First-principles data

Calculations on the reaction Hf(NMe2)4 → HfC8H24N4(H)* (in which the surface's O-H bond parts, with what it took from the surface in brackets; Hf(NMe2)4 = tetrakis(dimethylamido)hafnium) at a full inhibitor layer of butylamine (bound by BuNH2 + OH* → C4H10N* + H2O; 4.2 per nm²) on a-HfO2 with an OH site density of 6.7 sites/nm² (10 Pa gas pressure, 1.19 nm² cell) with transition-state theory on optB88-vdW//r2SCAN+rVV10 (remark: not checked against measurements; a product has no bond to the surface, and might desorb; an unconfirmed saddle; one patch of a glass that a learned potential made; the product can fall back, so it assumes a further step that takes 1 s; with estimated vibrations) yield a log10 of the net rate per site in s⁻¹, ignoring competing reactions (150 °C) of -21.9, a log10 of the net rate per site in s⁻¹, ignoring competing reactions (250 °C) of -21.7 and a log10 of the net rate per site in s⁻¹, ignoring competing reactions (350 °C) of -21.6.
Calculations on the reaction C4H12NSi* + H2O → C4H13NOSi + H* at a full inhibitor layer of bis(dimethylamino)dimethylsilane (bound by SiMe2(NMe2)2 + H* → SiC4H12N* + C2H7N; 3.1 per nm²) on a-Ta2O5 with an OH site density of 4.7 sites/nm² (10 Pa gas pressure, 1.27 nm² cell) with transition-state theory on rev-vdW-DF2//r2SCAN+rVV10 (remark: r2SCAN+rVV10 missed its lab check on layers' densities and losses; a higher saddle may lie on the way; one patch of a glass that a learned potential made; the loss may only thin the layer; the slab has a lower form; with estimated vibrations) yield a log10 of the net rate per site in s⁻¹, ignoring competing reactions (150 °C) of -12.1, a log10 of the net rate per site in s⁻¹, ignoring competing reactions (250 °C) of -9.8, a log10 of the net rate per site in s⁻¹, ignoring competing reactions (350 °C) of -8.2 and a log10 of the net rate per site in s⁻¹, ignoring competing reactions (450 °C) of -7.1.
With transition-state theory on HSE06-D3(BJ)//r2SCAN+rVV10, we obtain for the reaction O-H* + WCl5 → O-WCl4* + HCl on amorphous SiO2 with 4.1 OH per nm² (1.45 nm² cell, gas at 10 Pa) (remark: r2SCAN+rVV10 missed its lab check on sticking probabilities; a lower path may exist; one patch of a glass that a learned potential made; the saddle may be that of another motion; the slab has a lower form) a log10 of the net rate per site in s⁻¹, ignoring competing reactions (150 °C) of 4.1, a log10 of the net rate per site in s⁻¹, ignoring competing reactions (250 °C) of 4.0, a log10 of the net rate per site in s⁻¹, ignoring competing reactions (350 °C) of 3.7 and a log10 of the net rate per site in s⁻¹, ignoring competing reactions (450 °C) of 3.2.
With transition-state theory on optB88-vdW//r2SCAN+rVV10, we obtain for the reaction Ru(tmm)(CO)3 → Ru(CO)3* + tmm* (Ru(tmm)(CO)3 = tricarbonyl(trimethylenemethane)ruthenium) at a full inhibitor layer of benzenethiol (bound by PhSH → C6H5S* + ½ H2; 5.4 per nm²) on bare Cu(111) (1.48 nm² cell, gas at 10 Pa) (remark: not checked against measurements; a surface atom is drawn up, over an unknown barrier; from a constrained structure, not a true saddle; its electronic state is in doubt; the final products' energy is unknown; with estimated vibrations) a log10 of the net rate per site in s⁻¹, ignoring competing reactions (150 °C) of -34.3, a log10 of the net rate per site in s⁻¹, ignoring competing reactions (250 °C) of -27.8 and a log10 of the net rate per site in s⁻¹, ignoring competing reactions (350 °C) of -23.4.
With transition-state theory on rev-vdW-DF2//r2SCAN+rVV10, we obtain for the reaction [C2F3O2]* + Hf(NMe2)4 → NMe2* + [C2F3O2]Hf(NMe2)3* (Hf(NMe2)4 = tetrakis(dimethylamido)hafnium) at a full inhibitor layer of CF3COOH (bound by CF3COOH → C2O2F3* + ½ H2; 6.3 per nm²), less one molecule per cell, on Ru (0001), bare (10 Pa gas pressure, 1.57 nm² cell) (remark: not checked against measurements; from a constrained structure, not a true saddle; the adsorbed precursor is ionized, so this holds only at about one per cell; with estimated vibrations) a log10 of the net rate per site in s⁻¹, ignoring competing reactions (150 °C) of -20.7, a log10 of the net rate per site in s⁻¹, ignoring competing reactions (250 °C) of -18.0 and a log10 of the net rate per site in s⁻¹, ignoring competing reactions (350 °C) of -16.2.
Calculations on the reaction [C4H10O3Si]H* + Ru(EtCp)2 → [C4H10O3Si]Ru(EtCp)* + EtCpH (Ru(EtCp)2 = bis(ethylcyclopentadienyl)ruthenium) at a full inhibitor layer of butyltrihydroxysilane (bound by Si(nBu)(OH)3 + NH2* → SiC4H11O3* + NH3; 3.4 per nm²) on a-Si3N4 with 4.3 NH2/nm² and 4.3 NH/nm² (10 Pa gas pressure, 1.16 nm² cell) with transition-state theory on HSE06-D3(BJ)//r2SCAN+rVV10 (remark: not checked against measurements; its edge-sharing tetrahedra may be unusually reactive; one patch of a glass that a learned potential made; the slab has a lower form; with estimated vibrations) yield a log10 of the net rate per site in s⁻¹, ignoring competing reactions (150 °C) of -30.7, a log10 of the net rate per site in s⁻¹, ignoring competing reactions (250 °C) of -25.2 and a log10 of the net rate per site in s⁻¹, ignoring competing reactions (350 °C) of -21.3.
With transition-state theory on HSE06-D3(BJ)//r2SCAN+rVV10, we obtain for the reaction C6H6N* + H* → aniline at a full inhibitor layer of aniline (bound by aniline + OH* → C6H6N* + H2O; 3.6 per nm²) on OH-covered wurtzite CoO(0001) (5.7 bridging OH/nm²) as a model for the native oxide on Co (1.40 nm² supercell) (remark: r2SCAN+rVV10 missed its lab check on layers' densities and losses; a lower path may exist; other bonds change too) a log10 of the net rate per site in s⁻¹, ignoring competing reactions (150 °C) of -8.9, a log10 of the net rate per site in s⁻¹, ignoring competing reactions (250 °C) of -3.7, a log10 of the net rate per site in s⁻¹, ignoring competing reactions (350 °C) of -0.3 and a log10 of the net rate per site in s⁻¹, ignoring competing reactions (450 °C) of 2.2.
With transition-state theory on r2SCAN+rVV10, we obtain for the reaction Hf(NMe2)4 → Hf(NMe2)3* + NMe2* (Hf(NMe2)4 = tetrakis(dimethylamido)hafnium) at a full inhibitor layer of (dimethylamino)trimethylsilane (bound by SiMe3(NMe2) → SiC3H9* + C2H6N*; 1.3 per nm²), less one molecule per cell, on bare C54-TiSi2(001) (1.57 nm² cell, gas at 10 Pa) (remark: not checked against measurements; the product can fall back, so it assumes a further step that takes 1 s; the slab has a lower form; with estimated vibrations) a log10 of the net rate per site in s⁻¹, ignoring competing reactions (150 °C) of 2.0, a log10 of the net rate per site in s⁻¹, ignoring competing reactions (250 °C) of 1.9 and a log10 of the net rate per site in s⁻¹, ignoring competing reactions (350 °C) of 1.8.
With transition-state theory on r2SCAN+rVV10, we obtain for the reaction RuCpEt(CO)2 → Ru(C5H5)Et(CO)* + CO (RuCpEt(CO)2 = dicarbonyl(cyclopentadienyl)(ethyl)ruthenium) on m-ZrO2(-111) hydroxylated with 4.5 bridging OH nm⁻² (10 Pa gas pressure, 1.33 nm² cell) (remark: this method missed its lab check on sticking probabilities; with estimated vibrations) a log10 of the net rate per site in s⁻¹, ignoring competing reactions (150 °C) of -13.7, a log10 of the net rate per site in s⁻¹, ignoring competing reactions (250 °C) of -11.3, a log10 of the net rate per site in s⁻¹, ignoring competing reactions (350 °C) of -9.7 and a log10 of the net rate per site in s⁻¹, ignoring competing reactions (450 °C) of -8.5.
With transition-state theory on r2SCAN+rVV10, we obtain for the reaction Mo(NMe2)4 → C8H23MoN4* + H* (by C-H scission; Mo(NMe2)4 = tetrakis(dimethylamido)molybdenum) on Mo (110), bare (10 Pa gas pressure, 1.12 nm² cell) (remark: this method missed its lab check on sticking probabilities; other bonds change too; the adsorbed molecule has a nearly broken bond; with estimated vibrations) a log10 of the net rate per site in s⁻¹, ignoring competing reactions (150 °C) of 4.2, a log10 of the net rate per site in s⁻¹, ignoring competing reactions (250 °C) of 4.1, a log10 of the net rate per site in s⁻¹, ignoring competing reactions (350 °C) of 4.1 and a log10 of the net rate per site in s⁻¹, ignoring competing reactions (450 °C) of 4.1.
Calculations on the reaction O-H* + WF6 → O-WF5* + HF at a full inhibitor layer of acetic acid (bound by AcOH + OH* → C2H3O2* + H2O; 5.4 per nm²) on a-Al2O3 with an OH site density of 7.2 sites/nm² (10 Pa gas pressure, 1.11 nm² cell) with transition-state theory on r2SCAN+rVV10 (remark: not checked against measurements; an unconfirmed saddle; one patch of a glass that a learned potential made; the reference layer relaxed to a lower form; the slab has a lower form; with estimated vibrations) yield a log10 of the net rate per site in s⁻¹, ignoring competing reactions (250 °C) of -19.8, a log10 of the net rate per site in s⁻¹, ignoring competing reactions (400 °C) of -15.5 and a log10 of the net rate per site in s⁻¹, ignoring competing reactions (550 °C) of -12.8.
With transition-state theory on r2SCAN+rVV10, we obtain for the reaction [C2H3O2]* + Hf(NMe2)4 → NMe2* + [C2H3O2]Hf(NMe2)3* (Hf(NMe2)4 = tetrakis(dimethylamido)hafnium) at a full inhibitor layer of acetic acid (bound by AcOH → C2H3O2* + ½ H2; 7.4 per nm²), less one molecule per cell, on W (110), bare (10 Pa gas pressure, 1.48 nm² cell) (remark: not checked against measurements; from a constrained structure, not a true saddle; the final products' energy is unknown; with estimated vibrations) a log10 of the net rate per site in s⁻¹, ignoring competing reactions (150 °C) of -59.2, a log10 of the net rate per site in s⁻¹, ignoring competing reactions (250 °C) of -49.2 and a log10 of the net rate per site in s⁻¹, ignoring competing reactions (350 °C) of -42.3.